Computed values

Formula  Space group  System  Functional  Remark  Result
Sn4As3S  Cmmm  neutral B interstitial, 32-atom cell  HSE  -  electronic density of states near the Fermi level (within about 0.4 eV) 0.319 states/eV per atom
niobium molybdenum tin sulfide NbMoSn₂S₈  Pmm2  Sb dopant on a Sn site (Sb_{Sn}) (site 2 of 2), 1/4 substitution  BEEF-vdW  -  energy of substitution 0.24 eV
Ba₅Sr₄Ca₄ intermetallic  P-1  neutral Ca vacancy defect (Vac_{Ca}) (site 1 of 2), 26-atom supercell, referenced to the pure elements  GGA-PBEsol  -  E_f 0.81 eV
PuSb  Fm-3m  (001) surface, 9.2 Å film  r²SCAN  -  electronic density of states near the Fermi level (within about 0.2 eV) 0.604 states/eV per atom; spin polarization near the Fermi level 92.81 %; maximum local spin moment 5.108 μ_B
W2RhCo  I4/mmm  Ag substituting for Rh, 1 in 8  rMS-RPBEl  -  electronic density of states near the Fermi level (within about 0.4 eV) 0.589 states/eV per atom
Hg₈Zn₄Se₆TeS₅  Cm  -  PET-MAD-S 1.6 (machine-learned potential)  -  arithmetic mean of the Voigt and Reuss shear moduli 16.87 GPa; isotropic Young's modulus in the Voigt–Reuss–Hill (VRH) scheme 45.65 GPa; highest phonon frequency at q = 0 for the cell used in the calculation 277.8 1/cm; energy relative to the composition-weighted average of Hg₄Zn₂Se₃Te₃ and Hg₄Zn₂Se₃S₃ in their P3m1 forms 5.056 meV per atom; Poisson's ratio (Hill) 0.353; longitudinal acoustic velocity (polycrystalline average) 3.274 km/s
K₂TeBr₄  I4/mmm  -  PBEsol+D3  -  volume per atom 34.4 Å^3/atom
MnNi₃Sn₈ intermetallic  P422  -  r²SCAN  -  volume per atom 19.4 Å^3/atom
barium lead tin oxide BaPbSn₂O₆  Pmm2  La dopant on a Ba site (La_{Ba}), 1/4 substitution  r²SCAN  -  energy of substitution -0.79 eV
ilmenite-type CuVO₃  R-3  Y dopant on a vanadium site (Y_{V}), 1/8 substitution  r²SCAN  -  energy of substitution -1.11 eV
MgRuNiAl intermetallic  F-43m  (110) face, 16.8 Å thick  r2SCAN+rVV10  -  surface energy γ 2.25 J/m²
TiCu₅ intermetallic  F-43m  neutral Ti vacancy defect (Vac_{Ti}), supercell of 24 atoms, under copper-rich conditions  TM  doubtful: it includes the strain energy of another functional's geometry  E_f 2.85 eV